According to HSE06, HgS<sub>4</sub>Zn<sub>3</sub> (space group P3m1) (-2% biaxial strain in the (0001) plane) has a calculated band gap E<sub>g</sub> of 1.80 eV.
According to evGW@r²SCAN, CuNbO<sub>3</sub> (space group P2<sub>1</sub>/c) (-1% biaxial strain in the (001) plane) has a lowest photon energy hν with α ≥ 10 μm⁻¹ of 2.164 eV, a reflectance R at λ = 589 nm of 30.47 %, a real part of the complex refractive index at 589 nm of 3.417, an extinction coefficient κ (λ = 589 nm) of 0.385, a real part of the complex refractive index at 193 nm of 2.555 and an extinction coefficient κ (λ = 193 nm) of 1.185.